DFT results

r2SCAN+rVV10 gives the etch step (*Ge)(*GeH)GeI2 + I2(g) → (*Ge)GeI3 + *GeHI (I2 breaking the Ge-Ge chain bond; once the site has reacted with 1 HI) on Ge(110) covered by 1 ML H (one per top Ge atom) (1.36 nm² slab cell) (remark: not checked against measurements; other bonds change too) a product energy with respect to the separated reactants of -1.43 eV. r2SCAN+rVV10//rev-vdW-DF2 gives the reaction Al(CH3CH(CH2)CH3)2(EtCp)* → Al(CH3CH(CH2)CH3)2* + (EtCp)* on Al/Ru-terminated RuAl(110) (remark: this method puts whole depositions too far uphill; an adsorbate's ring lies on the surface, and has nearly left its metal; the slab's lower magnetic state isn't used) a reaction energy relative to isolated adsorbed species, without coadsorbate interactions of -0.38 eV. PBE0-D3(BJ) on r2SCAN+rVV10 geometries predicts that the reaction Al-N + CH3OH → Al-OCH3 + H-N of one molecule with one Al-N bond in amorphous AlN (at one 1.89 Å bond picked as typical, with the attacked Al bonded to 4 N, and the leaving N to 4 Al at angles of 100°, 121° and 122° to the bond) (remark: the same calculation in r2SCAN+rVV10 missed its lab check on reaction energies; a learned potential made the glass; other bonds change too; the search is unsure in glasses with a metal; the molecule falls apart with no barrier; the attacked bond doesn't fully break) has a Δ_rE relative to the infinitely separated molecule and glass, negative if exoergic of 4.72 eV. ωB97M-V//r2SCAN+rVV10 predicts that the reaction In(CH3)2* → InCH3* + CH3* (decomposition of an adsorbed fragment; the group's CH3 moves to a surface Al atom that is three or more bonds from its site, and its In atom bonds to a surface As atom that is two bonds from its site) at two bonded surface atoms (Al-CH3 and As-In(CH3)2) on otherwise uncovered (110) surface of AlAs (in-plane supercell area 1.36 nm²) (remark: not checked against measurements) has an energy change of the reaction of 0.21 eV and a reaction energy to the product, at the best site found of -0.26 eV.